DFT (r2SCAN) run on LuSc3Ru6Ni2 (R3m) finished: theoretical band gap = 0.00 eV
hybrid DFT (HSE06) run on intermetallic Rb3KZn2Pb2 (Pm), -2.25% (001) biaxial strain finished: theoretical band gap = 0.57 eV
rev-vdW-DF2 run on TeO2Cl2 (P4/mmm) finished: theoretical band gap = 0.00 eV
DFT-PBEsol run on intermetallic TaMoW2Co8 (P3m1) finished: volume per atom = 11.7 Å3/atom
DFT-PBEsol run on Mo2Co5Rh (Amm2), +3% biaxial strain in the (010) plane, other dimensions held finished: total magnetic moment per atom = 0.25 Bohr magnetons per atom
hybrid DFT (HSE06) run on Sn2Si5C (I-4), +1.2% (001) biaxial strain finished: theoretical E_g (direct) = 0.841 eV
DFT (r2SCAN) run on intermetallic Ca2CoNi3 (C2/m) finished: electronic density of states near the Fermi level (within about 0.4 eV) = 0.726 states/eV per atom, Voigt–Reuss–Hill shear modulus = 38.59 GPa, Hill Young's modulus E_H = 101.6 GPa, maximum zone-centre phonon frequency ω_max of the modelled cell = 262.0 cm^-1, largest single-site spin moment (m_max) = 1.782 μ_B, Poisson's ratio (Hill) = 0.316
DFT-PBEsol run on La3Ni2 (I4/mmm) (remark: without LO-TO splitting) finished: ω_max(Γ) = 113 cm^-1